Computed values

formation of Al(CH3)2* and H* from AlH(CH3)2* on the Al/Co-terminated CoAl(110) slab with CH3 preadsorbed at a surface density of 6.6 nm⁻², in-plane cell area 0.91 nm² by harmonic transition-state theory on RPBE//rev-vdW-DF2 → log10 of the reactive sticking coefficient at 300 °C, neglecting site blocking by the layer -2.6